Computed values

compound & space group & theory & result \\
\hline
Ag3TiS4 & I-42m & r2SCAN & (ρλ)_max (worst transport axis) 68.4 ×10⁻¹⁶ Ω m² \\
NpY$_{3}$Tl$_{4}$Se$_{8}$ & No. 166 & HSE06 & calculated bandgap energy 1.8 eV \\
AgAu2Sn4 & C2/m & r2SCAN & Au–Sn nearest-neighbor distance 2.75 angstrom; Ag–Sn nearest-neighbor distance 2.86 angstrom \\
CuBaP$_{2}$O$_{7}$ & No. 2 & r2SCAN & second-order elastic constant C$_{44}$ 28.7 GPa; second-order elastic constant C$_{55}$ 28.7 GPa; second-order elastic constant C$_{66}$ 20.1 GPa; second-order elastic constant C$_{14}$ 2.9 GPa; second-order elastic constant C$_{15}$ 0.2 GPa; second-order elastic constant C$_{16}$ -5.7 GPa \\